Calculated properties

According to PBEsol, La on Be's site in wurtzite BeO (P63mc) (charge +1) has a nearest-neighbor La–O distance (3 O atoms) of 2.11 Å, a longitudinal force constant Φ_L(La–O) for the 3 O atoms nearest to La of 15.6 eV/Å², a distance between La and its 4th closest O neighbour of 2.13 Å and a k_stretch(La–O) for the 4th nearest O of 14.2 eV/Å².